Computed values

Ca4PdN2 (Cmcm), Pd vacancy, in the growth that favours it most by r2SCAN with HSE06 band edges -> formation energy with Fermi level at valence band top (charge +2) -0.57 eV
NaSmSe2 (R-3m, no. 166), interstitial sodium (Na_i), Δμ at the growth limit of lowest defect ΔH_f by r2SCAN+rVV10 with HSE06 band edges -> formation energy with Fermi level at valence band top (charge +1) -1.24 eV, formation energy with Fermi level at valence band top (charge 0) 1.26 eV
LiBeN (P21/c, no. 14), interstitial nitrogen (N_i), Δμ at the growth limit of lowest defect ΔH_f by r2SCAN with HSE06 band edges -> formation energy with Fermi level at valence band top (charge -3) 12.94 eV
Ag2P3 (C2/m, no. 12), phosphorus monovacancy (V_P), 8j position, fractional coordinates 0.17, 0.38, 0.68, at the defect's most favourable allowed chemical potentials by r2SCAN with HSE06 band edges -> formation energy with Fermi level at valence band top (charge +1) 1.27 eV, formation energy with Fermi level at valence band top (charge 0) 2.09 eV, formation energy with Fermi level at valence band top (charge -1) 2.63 eV
BiScTe3 (R3m), Bi vacancy, in the growth that favours it most by r2SCAN+rVV10 with HSE06 band edges -> formation energy with Fermi level at valence band top (charge +1) 1.48 eV, formation energy with Fermi level at valence band top (charge 0) 1.12 eV, formation energy with Fermi level at valence band top (charge -1) 1.13 eV, formation energy with Fermi level at valence band top (charge -2) 1.16 eV, formation energy with Fermi level at valence band top (charge -3) 1.23 eV
Zn4BeS5 (I-4m2, no. 119), nitrogen dopant on a sulfur site (N_S), defect at 4f (0, 0.5, 0.04), synthesis conditions under which it forms most readily by r2SCAN with HSE06 band edges -> formation energy with Fermi level at valence band top (charge +1) 3.16 eV, formation energy with Fermi level at valence band top (charge 0) 3.27 eV, formation energy with Fermi level at valence band top (charge -1) 3.47 eV
orthorhombic PdS2, selenium dopant on a sulfur site (Se_S), Δμ at the growth limit of lowest defect ΔH_f by r2SCAN+rVV10 with HSE06 band edges -> formation energy with Fermi level at valence band top (charge 0) 0.09 eV
K2SeBr6 (P4/mnc, no. 128), hydrogen at an interstitial site (H_i), Δμ at the growth limit of lowest defect ΔH_f by r2SCAN+rVV10 with HSE06 band edges -> formation energy with Fermi level at valence band top (charge +1) -0.28 eV, formation energy with Fermi level at valence band top (charge 0) 1.07 eV, formation energy with Fermi level at valence band top (charge -1) 2.91 eV